Computed values

Crystal & Space group & Case & Functional & Remark & Result \\
\hline
Ru$_{4}$NiAl$_{5}$ & C2/m, no. 12 & - & DFT (LDA) & - & density of states within about 0.2 eV of the Fermi level 0.537 states/eV per atom \\
Lu4NO3 & Pm-3m & on the lattice of Sc4NO3 & DFT-PBEsol & - & density of states within about 0.2 eV of the Fermi level 0.231 states/eV per atom; shear modulus (Hill average) 166.1 GPa; Young's modulus (Hill average) 428.7 GPa; elastic constant C11 786.1 GPa; elastic constant C12 119.0 GPa; elastic constant C44 99.89 GPa \\
Ti2Ni2Au & P4/mbm & - & DFT-r2SCAN & - & density of states within about 0.2 eV of the Fermi level 0.579 states/eV per atom \\
Fe$_{3}$Au$_{5}$CoNi & Pm, no. 6 & - & DFT-r2SCAN & - & density of states within about 0.2 eV of the Fermi level 0.617 states/eV per atom; spin polarisation near the Fermi level -60.63 %; largest spin moment on one atom 3.185 μB \\
β-niobium subcarbide & - & -1% uniaxial deformation along [11-20] & MS-B86bl & - & density of states within about 0.2 eV of the Fermi level 0.418 states/eV per atom \\
LaFe2Ga & P63/mmc & on the lattice of LaFe2Si & DFT (LDA) & - & density of states within about 0.2 eV of the Fermi level 0.924 states/eV per atom; spin polarisation near the Fermi level -36.10 %; largest spin moment on one atom 1.486 μB \\
BaFeRhO$_{6}$ & P312, no. 149 & - & BLYP & doubtful & density of states within about 0.2 eV of the Fermi level 0.269 states/eV per atom; spin polarisation near the Fermi level 52.93 %; largest spin moment on one atom 1.956 μB \\
PdTe2 & P-3m1 & +1.5% shear strain between [0001] and [1-100] & DFT-PBEsol & - & density of states within about 0.2 eV of the Fermi level 0.494 states/eV per atom; mean Fermi velocity 6.366 10⁵ m/s; energy relative to the unstrained cell 0.316 meV/atom; shear stress 0.357 GPa \\
PrScSb & I4/mmm, no. 139 & - & DFT-HSE06 & - & density of states within about 0.2 eV of the Fermi level 0.438 states/eV per atom; spin polarisation near the Fermi level 55.00 %; largest spin moment on one atom 2.362 μB \\
CoN & F-43m & -2% biaxial strain in the (110) plane & DFT-PBEsol & - & density of states within about 0.2 eV of the Fermi level 0.704 states/eV per atom; mean Fermi velocity 4.990 10⁵ m/s; energy relative to the unstrained cell 6.514 meV/atom; mean in-plane stress, positive in tension -5.205 GPa \\
ZrV6Mn2 & C2/m & - & DFT-r2SCAN & - & density of states within about 0.2 eV of the Fermi level 1.017 states/eV per atom; shear modulus (Hill average) 45.77 GPa; Young's modulus (Hill average) 127.1 GPa; Poisson's ratio (Hill average) 0.389; longitudinal speed of sound in a polycrystal 6.024 km/s; transverse speed of sound in a polycrystal 2.569 km/s \\
Nb5Se4 & I4/m & +0.75% shear strain between [001] and [100] & rev-vdW-DF2 & - & density of states within about 0.2 eV of the Fermi level 0.569 states/eV per atom \\
Sc$_{2}$IrCoGa$_{4}$ & Amm2, no. 38 & +2% (001) biaxial strain & DFT-r2SCAN & doubtful: the average over energy may be far from the value at the Fermi level itself, and can even change the other way & density of states within about 0.2 eV of the Fermi level 0.609 states/eV per atom \\
Gd$_{2}$MoO$_{2}$ & I4/mmm, no. 139 & under uniaxial strain of +2% in the [001] direction, other dimensions fixed & DFT-PBEsol & - & density of states within about 0.2 eV of the Fermi level 0.771 states/eV per atom; spin polarisation near the Fermi level -76.91 %; largest spin moment on one atom 6.799 μB; energy relative to the unstrained cell 1.805 meV/atom; uniaxial stress, positive in tension 1.594 GPa \\
LaPt2Al2 & P4/nmm & - & DFT (LDA) & - & density of states within about 0.2 eV of the Fermi level 0.778 states/eV per atom \\
Rh3Au & Pm-3m & - & DFT (LDA) & - & density of states within about 0.2 eV of the Fermi level 1.999 states/eV per atom; mean Fermi velocity 2.844 10⁵ m/s \\